Relaxed structures from a DFT study of these cases:
- the sublimation Cd2(C7H14NS2)4(s) → Cd2(C7H14NS2)4(g) (C7H14NS2 has SMILES CC(C)N(C(=S)[S-])C(C)C); molecular crystal
- the sublimation 1/2 Cd2(C7H14NS2)4(s) → CdC14H28N2S4(g) (C7H14NS2 has SMILES CC(C)N(C(=S)[S-])C(C)C); molecular crystal
- gaseous Cd2(C7H14NS2)4 in the saturated vapor over solid Cd2(C7H14NS2)4 (C7H14NS2 has SMILES CC(C)N(C(=S)[S-])C(C)C); molecular crystal
- gaseous CdC14H28N2S4 in the saturated vapor over solid Cd2(C7H14NS2)4 (C7H14NS2 has SMILES CC(C)N(C(=S)[S-])C(C)C); molecular crystal
- gaseous Cd2(C7H14NS2)4 (C7H14NS2 has SMILES CC(C)N(C(=S)[S-])C(C)C)
- gaseous CdC14H28N2S4, the monomer of Cd2(C7H14NS2)4 (C7H14NS2 has SMILES CC(C)N(C(=S)[S-])C(C)C)

They can include metastable forms, forms that only their symmetry keeps from distorting, and reference structures, such as a clean host or a free molecule. Many lattices were held, and may come from another functional.

The crystal (Cd2(C7H14NS2)4), relaxed in rev-vdW-DF2 with the lattice free:
{"group": "P2_1/c", "cell": {"a": 11.267, "b": 11.078, "c": 17.002, "beta": 110.31}, "sites": [["C", "4e", 0.0317, 0.1455, 0.2195], ["C", "4e", 0.068, 0.0241, 0.1918], ["C", "4e", 0.0701, 0.1012, 0.6055], ["C", "4e", 0.1036, 0.6836, 0.3312], ["C", "4e", 0.125, 0.2269, 0.6339], ["C", "4e", 0.1588, 0.7266, 0.1112], ["C", "4e", 0.1965, 0.2051, 0.7906], ["C", "4e", 0.2532, 0.2488, 0.624], ["C", "4e", 0.302, 0.7073, 0.1493], ["C", "4e", 0.3357, 0.5208, 0.0232], ["C", "4e", 0.3654, 0.7222, 0.7304], ["C", "4e", 0.3661, 0.6747, 0.5445], ["C", "4e", 0.4337, 0.6132, 0.073], ["C", "4e", 0.4722, 0.063, 0.3454], ["Cd", "4e", 0.3501, 0.0742, 0.9502], ["H", "4e", 0.0014, 0.5459, 0.6967], ["H", "4e", 0.0263, 0.5929, 0.8925], ["H", "4e", 0.0395, 0.1371, 0.2856], ["H", "4e", 0.0592, 0.2076, 0.0924], ["H", "4e", 0.0637, 0.025, 0.126], ["H", "4e", 0.0653, 0.0865, 0.5404], ["H", "4e", 0.1149, 0.6918, 0.1553], ["H", "4e", 0.1187, 0.6763, 0.052], ["H", "4e", 0.1214, 0.6877, 0.3992], ["H", "4e", 0.1261, 0.7279, 0.8103], ["H", "4e", 0.1293, 0.0302, 0.6452], ["H", "4e", 0.1325, 0.678, 0.5994], ["H", "4e", 0.1646, 0.5022, 0.7317], ["H", "4e", 0.1695, 0.6163, 0.3218], ["H", "4e", 0.2395, 0.2493, 0.5566], ["H", "4e", 0.2707, 0.0044, 0.556], ["H", "4e", 0.2793, 0.5566, 0.9608], ["H", "4e", 0.2921, 0.163, 0.1504], ["H", "4e", 0.3156, 0.6109, 0.1656], ["H", "4e", 0.3228, 0.1787, 0.6545], ["H", "4e", 0.3259, 0.7477, 0.278], ["H", "4e", 0.3495, 0.6247, 0.7207], ["H", "4e", 0.3827, 0.0626, 0.5142], ["H", "4e", 0.4046, 0.1332, 0.3116], ["H", "4e", 0.4185, 0.5103, 0.8615], ["H", "4e", 0.4681, 0.7386, 0.7549], ["H", "4e", 0.4822, 0.5246, 0.1968], ["H", "4e", 0.4882, 0.6439, 0.0342], ["N", "4e", 0.1238, 0.2415, 0.2189], ["N", "4e", 0.3683, 0.7235, 0.0874], ["S", "4e", 0.188, 0.25, 0.3863], ["S", "4e", 0.2969, 0.5443, 0.5631], ["S", "4e", 0.3016, 0.09, 0.7908], ["S", "4e", 0.4316, 0.6715, 0.4643]]}

A free molecule (28 C, 2 Cd, 56 H, 4 N and 8 S atoms), relaxed in rev-vdW-DF2:
98
pbc="F F F"
H 2.679 -5.549 -4.286
H 4.415 -5.969 -4.301
H 3.634 -5.377 -5.78
H 5.507 -2.286 -4.663
H 5.354 -3.47 -5.987
H 6.177 -3.934 -4.483
H 6.347 -2.81 -2.006
H 6.618 -4.171 -0.886
H 5.407 -2.92 -0.495
H 3.36 -5.948 -1.695
H 3.573 -4.846 -0.305
H 4.837 -6.042 -0.701
H -2.679 5.549 4.286
H -4.415 5.969 4.301
H -3.634 5.377 5.78
H -5.507 2.286 4.663
H -5.354 3.47 5.987
H -6.177 3.934 4.483
H -6.347 2.81 2.006
H -6.618 4.171 0.886
H -5.407 2.92 0.495
H -3.36 5.948 1.695
H -3.573 4.846 0.305
H -4.837 6.042 0.701
H 2.56 5.363 2.11
H 2.29 4.455 3.616
H 3.121 3.668 2.247
H -1.14 4.41 1.982
H -0.047 5.815 2.203
H -0.311 4.668 3.535
H 3.179 4.946 -0.47
H 2.33 4.441 -1.954
H 2.308 6.151 -1.455
H -1.165 4.943 -0.447
H -0.328 4.416 -1.927
H -0.308 6.139 -1.462
H -2.56 -5.363 -2.11
H -3.121 -3.668 -2.247
H -2.29 -4.455 -3.616
H 1.14 -4.41 -1.982
H 0.047 -5.815 -2.203
H 0.311 -4.668 -3.535
H -3.179 -4.946 0.47
H -2.33 -4.441 1.954
H -2.308 -6.151 1.455
H 1.165 -4.943 0.447
H 0.328 -4.416 1.927
H 0.308 -6.139 1.462
H 3.209 -3.175 -4.8
H 5.365 -4.952 -2.779
H -3.209 3.175 4.8
H -5.365 4.952 2.779
H 0.789 2.863 2.435
H 1.017 5.705 0.5
H -0.79 -2.863 -2.435
H -1.017 -5.705 -0.5
S 2.132 -1.607 -3.513
S 2.856 -2.323 -0.718
S -2.132 1.607 3.513
S -2.856 2.323 0.718
S 1.084 2.151 -1.687
S -1.084 -2.151 1.687
C 3.048 -2.587 -2.418
C -3.048 2.587 2.418
C 1.103 2.426 0.008
C -1.103 -2.426 -0.008
N 3.88 -3.548 -2.886
N -3.88 3.548 2.886
N 1.005 3.659 0.537
N -1.005 -3.659 -0.537
S 1.301 1.032 1.061
S -1.301 -1.032 -1.061
C 3.663 -5.262 -4.686
C 5.339 -3.348 -4.893
C 5.852 -3.503 -1.31
C 4.092 -5.352 -1.129
C -3.663 5.262 4.686
C -5.339 3.348 4.893
C -5.852 3.503 1.31
C -4.092 5.352 1.129
C 2.317 4.368 2.519
C -0.202 4.751 2.443
C 2.284 5.112 -1.089
C -0.279 5.107 -1.076
C -2.317 -4.368 -2.519
C 0.202 -4.751 -2.443
C -2.284 -5.112 1.089
C 0.279 -5.107 1.076
C 3.986 -3.806 -4.346
C 4.809 -4.353 -2.043
C -3.986 3.806 4.346
C -4.809 4.353 2.043
C 0.966 3.862 2.013
C 1.007 4.918 -0.267
C -0.966 -3.862 -2.013
C -1.007 -4.918 0.267
Cd 1.246 -0.4 -1.34
Cd -1.246 0.4 1.34

A free molecule (14 C, 1 Cd, 28 H, 2 N and 4 S atoms), relaxed in rev-vdW-DF2:
49
pbc="F F F"
H -1.652 -1.472 -5.458
H -3.297 -2.136 -5.679
H -1.881 -3.181 -5.908
H -3.061 -4.297 -2.488
H -2.719 -4.859 -4.143
H -4.176 -3.897 -3.827
H -4.921 -2.447 -1.603
H -6.045 -1.221 -2.247
H -4.753 -0.74 -1.114
H -3.511 0.385 -4.58
H -3.887 1.007 -2.952
H -5.204 0.466 -4.026
H 3.731 3.902 4.256
H 4.111 4.841 2.798
H 2.437 4.305 3.09
H 5.417 1.423 1.823
H 5.589 2.106 3.466
H 5.882 3.128 2.045
H 1.464 2.492 4.942
H 0.958 0.79 4.779
H 2.052 1.273 6.103
H 4.449 -0.397 3.674
H 2.801 -0.993 4.001
H 3.836 -0.448 5.348
H -1.247 -2.988 -3.544
H -4.466 -1.821 -3.96
H 3.539 2.958 1.331
H 3.827 1.829 4.578
S -0.227 -1.769 -1.903
S -2.286 0.192 -1.019
S 0.936 -0.175 2.322
S 1.918 1.747 0.27
C -1.833 -1.122 -2.051
C 2.001 1.12 1.889
N -2.695 -1.64 -2.951
N 2.878 1.638 2.775
C -2.286 -2.357 -5.301
C -3.117 -4.021 -3.551
C -5 -1.406 -1.95
C -4.17 0.264 -3.707
C 3.495 4.016 3.186
C 5.25 2.318 2.439
C 1.794 1.448 5.047
C 3.556 -0.256 4.3
C -2.285 -2.768 -3.829
C -4.094 -1.164 -3.16
C 3.784 2.749 2.382
C 3.031 1.178 4.186
Cd 0.083 -0.001 -0.08

A free molecule (14 C, 1 Cd, 28 H, 2 N and 4 S atoms), relaxed in rev-vdW-DF2:
49
pbc="F F F"
H -4.302 -3.724 1.205
H -4.721 -4.044 2.913
H -4.004 -5.329 1.919
H -1.015 -4.253 3.98
H -2.051 -5.643 3.569
H -2.671 -4.374 4.644
H -1.672 -1.868 5.223
H -3.108 -0.944 5.737
H -1.959 -0.232 4.573
H -4.974 -1.342 2.452
H -3.997 0.092 2.862
H -5.078 -0.63 4.084
H 4.958 2.237 -4.271
H 6.055 1.903 -2.916
H 4.813 0.705 -3.361
H 3.642 4.341 -1.313
H 4.228 4.504 -2.994
H 5.359 4.063 -1.698
H 2.645 0.958 -5.064
H 0.91 1.212 -4.744
H 1.749 2.213 -5.959
H 1.477 4.609 -3.023
H 0.189 3.465 -3.483
H 1.052 4.391 -4.74
H -1.901 -4.086 1.676
H -3.784 -2.655 4.187
H 4.207 1.932 -1.3
H 3.131 3.266 -4.294
S -0.739 -2.441 0.597
S -1.508 0.075 1.992
S 2.465 0.83 -0.315
S 0.188 1.158 -2.207
C -1.654 -1.643 1.841
C 1.845 1.465 -1.81
N -2.455 -2.357 2.661
N 2.646 2.179 -2.629
C -3.985 -4.247 2.119
C -2.048 -4.558 3.755
C -2.446 -1.164 4.884
C -4.395 -0.854 3.25
C 5.02 1.782 -3.27
C 4.33 3.924 -2.063
C 1.854 1.717 -4.981
C 1.165 3.871 -3.776
C -2.566 -3.832 2.513
C -3.283 -1.776 3.757
C 4.065 2.432 -2.268
C 2.218 2.77 -3.931
Cd 0.105 -0.098 0.017
